Calculated properties

DD-PBE0 on HSE06 geometries gives Al on Hf's site next to Ta on Hf's site in monoclinic HfO2 [P21/c] (charge +1, spin 1/2, about C1 symmetry, nucleus: Ta with 7 O at 1.95 to 2.24 Å, part of the defect, 4.04 Å from the atom with the most spin) (remark: transition-metal guests' couplings missed their lab check; a lower, rearranged state exists; the isotropic part lacks core polarization) a ¹⁸¹Ta anisotropic hyperfine parameter b (A∥ = a + 2b) of 0.28 MHz.